Simulation summary

Rb4TlF5 in I4, neutral Tl vacancy, 40-atom cell by r2SCAN+rVV10 → net spin moment of the cell 1 μB, largest spin moment on one atom 0.278 μB
monoclinic Ti<sub>3</sub>SnO<sub>8</sub> in P2, N<sub>O</sub> defect (site 2 of 4), 1-in-32 replacement by r2SCAN+D3(BJ)-ATM → net spin moment of the cell 1 μB, largest spin moment on one atom 0.667 μB
Na2Ba2UO2S4 in P-1, neutral Ba interstitial, 44-atom cell by PBEsol → net spin moment of the cell 2 μB, largest spin moment on one atom 0.439 μB
VSn4S3Se7 in P3m1, In substituting for Sn (site 2 of 4), 1 in 12 by HISS (remark: doubtful: the cells may differ in a second way, such as a distortion that only some of them made, so their differences needn't come from the stated change) → net spin moment of the cell 3.987 μB
ringwoodite (Mg<sub>2</sub>SiO<sub>4</sub>), Bi<sub>Mg</sub> defect, 6.25% Bi-doped by MS1 → net spin moment of the cell 0.998 μB, largest spin moment on one atom 0.278 μB
orthorhombic La<sub>2</sub>NiO<sub>4</sub> in Cmce, Pb<sub>La</sub> defect, 12.5% Pb-doped by HISS (remark: doubtful) → net spin moment of the cell 7 μB, largest spin moment on one atom 1.627 μB
CdI2-type SiS2 in P-3m1, Re substituting for Si, 1 in 24 by LDA (remark: doubtful: the moment doesn't fit the electron count, so bands are partly filled on this k-mesh) → net spin moment of the cell 1.355 μB, largest spin moment on one atom 0.982 μB
NiRe2O8 in P-3m1, neutral Ni-on-Re antisite, 33-atom cell by r2SCAN+rVV10 → net spin moment of the cell 7 μB, largest spin moment on one atom 1.704 μB